tetragonal Sc5GeS4 (I4/m) by r2SCAN => unscreened plasma energy ħω_pl 4.8 eV, Fermi velocity vF (rms) 0.62 ×10⁶ m/s, total density of states at EF (spin up + spin down) 0.43 per eV per atom, electron-phonon interaction constant λel-ph 0.40, transport electron-phonon coupling constant 0.52, λtr-weighted median phonon energy 21 meV
monoclinic LaYO2(O2) (Cm) by r2SCAN (remark: signs depend on the cell's orientation) => piezoelectric constant d11 -4.0 pC/N, piezoelectric constant d12 3.2 pC/N, piezoelectric constant d13 -0.1 pC/N, piezoelectric constant d15 -2.5 pC/N, piezoelectric constant d24 -1.6 pC/N, piezoelectric constant d26 -0.6 pC/N
orthorhombic Sr3Al2N4 (Pnna), positive charge carriers (holes) by HSE06+SOC => 300 K Seebeck coefficient when doped to 1e+18 carriers per cubic centimeter 715 μV/K, 300 K Seebeck coefficient when doped to 1e+19 carriers per cubic centimeter 517 μV/K, 300 K Seebeck coefficient when doped to 1e+20 carriers per cubic centimeter 319 μV/K, 300 K Seebeck coefficient when doped to 1e+21 carriers per cubic centimeter 124 μV/K
monoclinic gold monofluoride (P21/m), at a temperature of 300 K by r2SCAN+rVV10 => median phonon mean free path for heat conduction 29 nm, median vg (heat carriers) 2.0 km s⁻¹, median relaxation time of heat-carrying phonons 12 ps
monoclinic Sr2InTaO6 (C2/m), positive charge carriers (holes) by HSE06+SOC => 900 K Seebeck coefficient when doped to 1e+18 carriers per cubic centimeter 875 μV/K, 900 K Seebeck coefficient when doped to 1e+19 carriers per cubic centimeter 677 μV/K, 900 K Seebeck coefficient when doped to 1e+20 carriers per cubic centimeter 479 μV/K, 900 K Seebeck coefficient when doped to 1e+21 carriers per cubic centimeter 282 μV/K
monoclinic YAl3N4 (Cm) by r2SCAN (remark: signs depend on the cell's orientation) => piezoelectric constant d31 -4.4 pC/N, piezoelectric constant d32 2.6 pC/N, piezoelectric constant d33 0.3 pC/N, piezoelectric constant d35 -1.6 pC/N
rock salt magnesium selenide (Fm-3m) by r2SCAN => implicit (volume expansion) part of the temperature derivative of the energy gap at room temperature -0.10 meV/K, thermal-expansion term of the zero-point band-gap renormalisation -13 meV, thermal expansion contribution to the band gap renormalization at room temperature (including zero-point expansion) -34 meV
PdRhSe4 (P2/m) by r2SCAN => temperature coefficient of resistance (TCR) at room temperature 0.36 % per K, resistivity ρ at T = 77 K 4.2 μΩ-cm, electrical resistivity ρ at room temperature of a 8 nm wire oriented along the most favourable of the three axes 47 μΩ-cm, electronic mean free path λ at room temperature weighted by contribution to the current 11 nm, Drude lifetime τD at room temperature 15 fs, electronic thermal conductivity from the Wiedemann–Franz law at room temperature 30 W/m-K
beta-copper monoiodide (P-3m1) by r2SCAN+rVV10 => average on-site IFC (Cu) 43 N/m, average on-site IFC (I) 82 N/m
trigonal Li2EuSiO4 (P3121), at a temperature of 300 K by r2SCAN => lattice thermal conductivity along the a axis within a single 100 nm grain 2.5 W/m-K, κL along b in a single 100 nm grain 2.5 W/m-K, grain-interior phonon thermal conductivity parallel to c at 100 nm grain size 2.3 W/m-K
rhombohedral CdAl4As4S (R3m), conduction electrons by HSE06+SOC => 300 K Seebeck coefficient when doped to 1e+18 carriers per cubic centimeter -472 μV/K, 300 K Seebeck coefficient when doped to 1e+19 carriers per cubic centimeter -277 μV/K, 300 K Seebeck coefficient when doped to 1e+20 carriers per cubic centimeter -112 μV/K, 300 K Seebeck coefficient when doped to 1e+21 carriers per cubic centimeter -24 μV/K
orthorhombic LiAuS (Fddd) by r2SCAN => calculated Eg^dir (with SOC) 1.47 eV
rhombohedral ordered Na0.5Li2.5Sn2 (R3m) by r2SCAN+SOC (remark: The undoped crystal's own electrons and holes change the coefficient by 10 μV/K or more up to 10²¹ per cm³ at 300 K, up to 10²¹ at 600 K and up to 10²¹ at 900 K, and the second set's often at heavier doping and lower temperature too. Those values, of which some even have their sign reversed, hang on the overlap, and on giving electrons and holes the same relaxation time. r2SCAN can close a real gap. HSE06 gives these bands no gap) => undoped thermopower S at room temperature with relaxation time inversely proportional to the DOS -5 μV/K, undoped thermopower S at 600 K with relaxation time inversely proportional to the DOS -17 μV/K, undoped thermopower S at 900 K with relaxation time inversely proportional to the DOS -30 μV/K
orthorhombic Mg2PdO4 (Cmmm) by r2SCAN => highest polar longitudinal optical phonon frequency 681 cm^-1
orthorhombic iridium disulphide (Pnma), at a temperature of 600 K by r2SCAN => a-axis lattice thermal conductivity 6.1 W/m-K, lattice thermal conductivity along [010] 21 W/m-K, κ_lat (c axis) 7.1 W/m-K
tetragonal MgGa2SiAs4 (I-42m) by r2SCAN => ordinary refractive index 3.195, refractive index nc (E ∥ c) 3.248
Ba6O5F (C2/m) by r2SCAN => arithmetic mean of the phonon frequencies 159 cm^-1, Debye temperature from the mean phonon frequency 305 K, largest phonon DOS gap 11 cm^-1, zero-point energy correction 29.6 meV/atom, specific heat cv at 298 K 0.306 J g⁻¹ K⁻¹
BiCd4O(BO3)3 (Cm) by r2SCAN => Kurtz–Perry effective second-harmonic generation coefficient dKP 2.69 pm/V, largest nonlinear optical coefficient d with fundamental and second harmonic polarised in the same direction 4.58 pm/V, Miller's rule coefficient Δ 0.100 pm/V
InTeBr (P21/c), electrons by r2SCAN+SOC => maximum PF/τ at room temperature 7.5 ×10¹⁰ W/(m K² s), maximum PF/τ at 600 K 16 ×10¹⁰ W/(m K² s), maximum PF/τ at 900 K 24 ×10¹⁰ W/(m K² s)
TlAs2O6 (P-31m) by r2SCAN => volume per atom 12.7 Å^3/atom
rhombohedral Ba2CuO2Br (R-3m) by r2SCAN and r2SCAN+rVV10 => static dielectric constant κ 8.0
Heusler YPd2Sb, conduction electrons by r2SCAN+SOC (remark: The undoped crystal's own electrons and holes change the coefficient by 10 μV/K or more up to 10²¹ per cm³ at 300 K, up to 10²¹ at 600 K and up to 10²¹ at 900 K, and the second set's often at heavier doping and lower temperature too. Those values hang on the overlap, and on giving electrons and holes the same relaxation time. HSE06 gives these bands no gap) => 600 K Seebeck coefficient when doped to 1e+18 carriers per cubic centimeter -12 μV/K, 600 K Seebeck coefficient when doped to 1e+19 carriers per cubic centimeter -12 μV/K, 600 K Seebeck coefficient when doped to 1e+20 carriers per cubic centimeter -12 μV/K, 600 K Seebeck coefficient when doped to 1e+21 carriers per cubic centimeter -9 μV/K
monoclinic divanadium pentoxide (C2/m), conduction electrons by r2SCAN+SOC => 300 K Seebeck coefficient when doped to 1e+18 carriers per cubic centimeter -648 μV/K, 300 K Seebeck coefficient when doped to 1e+19 carriers per cubic centimeter -451 μV/K, 300 K Seebeck coefficient when doped to 1e+20 carriers per cubic centimeter -258 μV/K, 300 K Seebeck coefficient when doped to 1e+21 carriers per cubic centimeter -99 μV/K
monoclinic CuGe2P3 (Cc), at a temperature of 600 K by r2SCAN => lattice thermal conductivity along the a axis within a single 100 nm grain 8.2 W/m-K, κL along b in a single 100 nm grain 7.5 W/m-K, grain-interior phonon thermal conductivity parallel to c at 100 nm grain size 7.8 W/m-K